Calculated properties

rev-vdW-DF2 predicts that the surface reaction MoO2Br2_ads → MoOBr2_ads + O_ads on Mo(321) with 7.2 × 10¹⁴ cm⁻² of preadsorbed CO (simulation cell of 1.11 nm² in the surface plane) (remark: this method missed its lab check on clean surfaces' barriers; the layer rearranges into a higher form than its reference, and a lower one may exist) has a saddle-point energy with respect to the gaseous reactant of -3.96 eV and a transition-state destabilization relative to the clean surface, both energies referenced to the gas (positive = less stable) of 2.29 eV.
r²SCAN+rVV10//rev-vdW-DF2 gives the surface reaction HCOOH(ads) → HCO(ads) + OH(ads) on PF3-covered Ru(0001) (2.9 PF3 per nm²) (simulation cell of 1.02 nm² in the surface plane) (remark: the same calculation in rev-vdW-DF2 missed its lab check on clean surfaces' barriers; any barrier to entering the layer is left out) a saddle-point energy with respect to the gaseous reactant of -0.76 eV.
optB88-vdW//rev-vdW-DF2 predicts that the decomposition of CH3CH(CH3)OH* to CH3CH(CH3)O* + H* over Rh(111) in the presence of coadsorbed cyclopentadienyl (Cp) at 1.9 nm⁻² (simulation cell of 1.57 nm² in the surface plane) (remark: the same calculation in rev-vdW-DF2 missed its lab check on clean surfaces' barriers; any barrier to entering the layer is left out) has a saddle-point energy with respect to the gaseous reactant of -0.18 eV.
RPBE//rev-vdW-DF2 gives the dissociation of adsorbed HCOOH to adsorbed CHOH and O on Ir(211) with 1.6 preadsorbed acetylacetonate ligands per nm² (1.82 nm² cell, acac: acetylacetonate) (remark: the layer has a lower arrangement that the search missed; counts from the reactant's rearranged layer; the top may be too high, as its layer is in a higher form than the reactant's; the search may have missed a lower arrangement of the layer; any barrier to entering the layer is left out) a saddle-point energy with respect to the gaseous reactant of 0.55 eV.